Calculated properties

Crystal; Space group; System; Method; Remark; Result; measured
trigonal AuPtSn2; P-3m1; -; PBE; -; "DOS within ~0.2 eV of EF 0.470 states/eV per atom; mean Fermi velocity ⟨vF⟩ 7.280 10⁵ m/s"; -
trigonal Nb2S2SeTe; P3m1; lattice parameters set to Mo2S2SeTe values; LAK; -; DOS within ~0.2 eV of EF 1.008 states/eV per atom; -
L10 PtZn; P4/mmm; at 12 GPa; PBE; -; "DOS within ~0.2 eV of EF 0.209 states/eV per atom; mean Fermi velocity ⟨vF⟩ 11.84 10⁵ m/s"; -
simple hexagonal tin; -; -; PBEsol; -; "DOS within ~0.2 eV of EF 0.490 states/eV per atom; mean Fermi velocity ⟨vF⟩ 14.21 10⁵ m/s; VRH shear modulus G 23.32 GPa; E_VRH 61.45 GPa; elastic stiffness coefficient c11 91.51 GPa; elastic stiffness coefficient c12 63.85 GPa"; "Sn (tetragonal (white tin), I41/amd): Young's modulus 53 GPa; Sn (β, I41/amd): shear modulus 18.4 GPa (293 K)"
tetragonal CoRuSi4; P4/mmm; -; PBEsol; -; DOS within ~0.2 eV of EF 0.411 states/eV per atom; -
rhombohedral AsFZn2; R3m; -; PW91; -; DOS within ~0.2 eV of EF 0.041 states/eV per atom; -
orthorhombic AuPb8Pd; C222; lattice parameters set to PdAuSn8 values; revTPSS; doubtful; DOS within ~0.2 eV of EF 0.482 states/eV per atom; -
hexagonal MoSe4Ta; P-6m2; (0001)-plane biaxial strain: +2.4%; r2SCAN; -; DOS within ~0.2 eV of EF 0.420 states/eV per atom; -
orthorhombic CdZn3; Pmm2; -; LDA (VWN); -; "DOS within ~0.2 eV of EF 0.274 states/eV per atom; mean Fermi velocity ⟨vF⟩ 11.02 10⁵ m/s"; -
MnCo; Pm-3m; +1.5% biaxial strain in the (111) plane; LDA; -; "DOS within ~0.2 eV of EF 1.032 states/eV per atom; mean Fermi velocity ⟨vF⟩ 2.687 10⁵ m/s; degree of spin polarisation around EF 79.23 %; largest on-site spin moment 2.560 μ_B; elastic strain energy 7.186 meV per atom; mean in-plane stress σ∥ (positive = tensile) 7.142 GPa"; -
PdNiGeSi; Pmm2; -; r2SCAN; -; "DOS within ~0.2 eV of EF 0.292 states/eV per atom; mean Fermi velocity ⟨vF⟩ 6.470 10⁵ m/s"; -
trigonal CoFe5; P-3m1; -; PBE; -; "DOS within ~0.2 eV of EF 1.411 states/eV per atom; degree of spin polarisation around EF 9.82 %; largest on-site spin moment 2.173 μ_B"; -